Simulation summary

[PET-MAD-S 1.6+D3(BJ) (machine-learned potential)] tetragonal CsMg4PAs2 (P4/mmm, no. 123): formation energy = -0.8 eV/atom
[HSE06] tetragonal CsRbGeCl4 (I4mm, no. 107): theoretical band gap = 2.3 eV